First-principles data

Compound; Space group; Case; Theory; Remark; Result
Sc3HfC2S2; P3m1; (11-20) surface, 6.8 Å film; HISS; -; theoretical electronic band gap 0.00 eV
Zr3W3N4; C2; (100) surface, 15.7 Å film; PBEsol; -; work function 3.40 eV
Ir4Sb4Te3S; R3, #146; -; PBEsol; -; volume 21.1 Å3/atom
intermetallic CaMg5La4(1 0 1) slab; P4/mmm, #123; 15.4 Å thick film; r2SCAN+D3(BJ); -; surface energy 1.00 J/m²
intermetallic Pd3CuZn2; P4/mmm, #123; point defect Zn_Pd^0 (next to 4 Cu, 6 Pd and 4 Zn), relative to the pure elements, supercell of 24 atoms; SCAN; doubtful: it includes the strain energy of another functional's geometry; formation enthalpy 0.85 eV
intermetallic TaPt(1 0 1) slab; P4/mmm, #123; 4.6 Å thick film; HSE06; doubtful: it includes the strain energy of another functional's geometry; surface energy 2.32 J/m²
lithium rhodium sulfide (LiRhS2); P-3m1, #164; -; PBEsol; without LO-TO splitting; highest-frequency Γ mode without LO–TO splitting 339 cm-1
intermetallic Au5Ag4; I4/mmm, #139; point defect V_Ag^0, 27-atom supercell, Au-rich conditions; PBEsol; -; formation enthalpy 0.64 eV